Task: estimate the ωB97M-V/C-PCM//B3LYP-D4 result for the aqueous cleavage of the P-O bond of PO(OH)2-OPO(OH)2 (a cluster model of phosphosilicate glass) by F⁻ (3 further explicit waters, etchant at 1 mol/L, an alternative to the lowest path found, dissociative path) (remark: this method missed its lab check; rough, as a constrained structure stands in for a saddle).
Answer: activation free energy at 25 °C (largest rise from the reactants or any earlier minimum) 106.7 kJ mol⁻¹

Q: What does r2SCAN-D4/SMD//B3LYP-D4 give for the Si–O bond-breaking reaction of the OH⁻ anion with the tin silicate cluster Si(OH)3-OSn(OH)3 in water (3 additional explicit water molecules, 1 M etchant, associative mechanism) (remark: this method missed its lab check; the metal has fewer neighbors than in many solids, so may react far more easily than its film; the metal may hold too few waters; forms with a further bridge, which can be much lower, were left out)?
A: The activation free energy at 25 °C (largest rise from the reactants or any earlier minimum) is 87.8 kJ mol⁻¹ and the log10 of the Eyring rate constant per bond (s⁻¹) at 25 °C and 1 M etchant is -2.6.